First-principles data

4H-carborundum, Mn replacing Si, 4H polytype, charge -2, spin 5/2, on the hexagonal site of Si, about C3v symmetry, nucleus: C with 3 Si at 1.81 to 1.82 Å and 1 Mn at 2.07 Å, 2.07 Å from the atom with the most spin, mean of 3 alike by r²SCAN on HSE06 geometries => Voronoi spin population of the atom 0.059 electrons
monoclinic HfO2 (P21/c), interstitial Cu, charge 0, spin 1/2, about C1 symmetry, nucleus: Hf with 7 O at 2.05 to 2.24 Å, 4.83 Å from the atom with the most spin by DD-PBE0 on HSE06 geometries (remark: this charge is never the stable one) => Voronoi spin population of the atom 0.012 electrons
β-trisilicon tetranitride, N self-interstitial, charge 0, spin 1/2, about Cs symmetry, nucleus: Si with 5 N at 1.74 to 1.83 Å, 1.83 Å from the atom with the most spin by r²SCAN on HSE06 geometries => Voronoi spin population of the atom -0.001 electrons
diamond cubic Si (Fd-3m), Au on Si's site, charge 0, spin 1/2, about C1 symmetry, nucleus: Si with 3 Si at 2.30 to 2.39 Å and 1 Au at 2.41 Å, 3.82 Å from the atom with the most spin by HSE (remark: not the lowest state that a search found; the ground state is unsure) => Voronoi spin population of the atom -0.056 electrons, site-projected net spin of s character (PAW sphere) -0.006 electrons, integrated p spin density inside the atomic PAW sphere -0.029 electrons, d contribution to the site's PAW-sphere spin magnetisation 0.004 electrons
alpha-quartz SiO2 (P3221), interstitial Au, charge +2, spin 1/2, about C2 symmetry, nucleus: Si with 4 O at 1.59 to 1.66 Å, 3.33 Å from the atom with the most spin, mean of 2 alike by r²SCAN on HSE06 geometries => Voronoi spin population of the atom -0.001 electrons
GaAs (gallium monoarsenide), P replacing Ga, charge +1, spin 1/2, about C3v symmetry, nucleus: As with 4 Ga at 2.45 Å, 7.99 Å from the atom with the most spin, mean of 6 alike by HSE => Voronoi spin population of the atom 0.003 electrons, site-projected net spin of s character (PAW sphere) 0.001 electrons
bixbyite diindium trioxide (Ia3̄, No. 206), H interstitial defect paired with Zn replacing In, charge +1, spin 1/2, on the In site with 6 O at a mean 2.19 Å, about C1 symmetry, nucleus: In with 6 O at 2.13 to 2.29 Å, 4.79 Å from the atom with the most spin by DD-PBE0 on HSE06 geometries => Voronoi spin population of the atom 0.000 electrons
Si2N2O (Cmc21), Ti on Si's site, charge -2, spin 1, about C1 symmetry, nucleus: Si with 1 O at 1.64 Å and 3 N at 1.64 to 1.75 Å, 3.01 Å from the atom with the most spin by PBEsol on HSE06 geometries (remark: this charge is never the stable one; the ground state is unsure) => Voronoi spin population of the atom 0.017 electrons
cubic C (carbon) (Fd3̄m, No. 227), substitutional F, charge -2, spin 1/2, about Cs symmetry, nucleus: C with 4 C at 1.48 to 1.56 Å, 1.48 Å from the atom with the most spin, mean of 2 alike by r²SCAN on HSE06 geometries => Voronoi spin population of the atom -0.009 electrons
GaP (gallium monophosphide), phosphorus–gallium divacancy, charge +2, spin 1, about Cs symmetry, nucleus: P with 4 Ga at 2.36 to 2.37 Å, 3.89 Å from the atom with the most spin, mean of 2 alike by DD-PBE0 on HSE06 geometries => Voronoi spin population of the atom 0.040 electrons